{"formula": "(110)-oriented Ga2GeTe surface", "sg": "I-42d", "case": "Ga termination above GeTe", "xc": "r2SCAN+rVV10", "E_surf [J/m²]": 0.73}
{"formula": "(101)-oriented MoBe12 surface", "sg": "I4/mmm", "case": "a half-occupied layer of Be termination above Be and 4 Be", "xc": "r2SCAN", "E_vac − EF [eV]": 4.72}
{"formula": "Ta0.75Nb0.25ON", "sg": "P21/c", "case": "random alloy", "xc": "r2SCAN", "E_form [eV atom⁻¹]": -2.13}
{"formula": "(10-11)-oriented V5Ge3 surface", "sg": "P63/mcm", "case": "a half-occupied layer of V termination above Ge, V, VGe, V, Ge, 2 V and Ge", "xc": "r2SCAN", "sphere-integrated magnetic moment of the topmost vanadium atoms [Bohr magnetons]": 1.29}